Computed values

Within r²SCAN, orthorhombic ordered Hf₀.₅Zr₀.₅O₂ [Pmmn, No. 59] (2 + 2 superlattice) is found to have a mean distance from Hf to its 4 nearest neighbours of 2.063 Å.

Within HSE, monoclinic ZrHfN₂Se [C2/m, No. 12] is found to have a mean distance from Hf to its 4 nearest neighbours of 2.134 Å and a mean distance from Zr to its 4 nearest neighbours of 2.146 Å.